{"compound": "BaHgO2", "space_group": "R-3m", "system": "(11-20) surface, 4.2 Å film", "method": "PBE0@PBE", "calculated minimum vertical band gap [eV]": 5.040}
{"compound": "Fe3PtPd2", "space_group": "P4/mmm, tetragonal", "system": "(110) slab, t_film = 7.7 Å", "method": "GGA-PBE", "γ_surf [J/m²]": 1.90}
{"compound": "ordered SnSe0.25S0.75", "space_group": "Pm, monoclinic", "method": "r2SCAN meta-GGA", "hole conductivity effective mass (directional harmonic mean) [mₑ]": 0.518}
{"compound": "rhombohedral Sb", "space_group": "R-3m", "system": "(11-20) surface, 4.4 Å film", "method": "GGA-PBE", "remark": "doubtful: the k-mesh, or the interpolation on it, may be too coarse", "work function [eV]": 4.34, "lab value": "Sb (R-3m): work function = 4.55 eV (polycrystal, preferred literature value)"}
{"compound": "CoFe", "system": "(010)-oriented slab, ~8 Å slab cut parallel to {110} of the cubic parent structure, with Mn occupying the outermost Fe sites", "method": "GGA-PBEsol", "magnetic moment per atom [μB per atom]": 2.31}
{"compound": "rhombohedral chromium trichloride", "system": "two-dimensional structure, number of layers: 2", "method": "r2SCAN+rVV10", "remark": "doubtful", "electron effective mass m* [mₑ]": 5.12}
{"compound": "Hf2Ti5N7", "space_group": "P-1, triclinic", "system": "Ti-site Bi (site 3 of 3), on 1 of 10 sublattice sites", "method": "GGA-PBEsol", "ΔE_sub [eV]": 8.25}
{"compound": "InGa2PAs2", "space_group": "Cm, monoclinic", "system": "P-site Ge, on 1 of 5 sublattice sites", "method": "MS2", "remark": "doubtful: it includes the strain energy of another functional's geometry", "ΔE_sub [eV]": 1.56}
{"compound": "ordered Sn0.5Ge0.5S", "space_group": "Cm, monoclinic", "system": "(010) slab, t_film = 5.8 Å", "method": "HSE06@PBE", "calculated minimum vertical band gap [eV]": 0.802}
{"compound": "Ni5CuAl6", "space_group": "Cmmm, orthorhombic", "system": "(010) slab, t_film = 6.1 Å", "method": "GGA-PBEsol", "D(E) averaged from about 0.2 eV below to about 0.2 eV above E_F [states/eV per atom]": 0.476}
{"compound": "KLaTe2", "space_group": "R-3m, rhombohedral", "system": "neutral La antisite on the K site, pure-element reservoirs, 28-atom supercell", "method": "GGA-PBE", "ΔE_f [eV]": 0.37}
{"compound": "BeFeCoSi", "space_group": "F-43m", "system": "(110) surface, 3.8 Å film", "method": "SevenNet-0 (machine-learned potential)", "γ_surf [J/m²]": 2.04}